Calculated properties

Compound & Space group & Method & Remark & Result \\
\hline
InGa2P3 & I-4m2 & SevenNet-0 (machine-learned potential) & - & bulk modulus 69 GPa \\
SnGe$_{2}$SiO$_{8}$ & P3 & MACE-MPA-0 (machine-learned potential) & without LO-TO splitting & top zone-centre optical mode 1064 cm^-1 \\
GeSiC$_{2}$ & P$\bar{6}$m2 & rev-vdW-DF2 & - & volume 15.1 Å³ per atom \\
Cu$_{2}$GaAl$_{2}$ & P3m1 & PET-OMat-S (machine-learned potential) & - & volume 15.0 Å³ per atom \\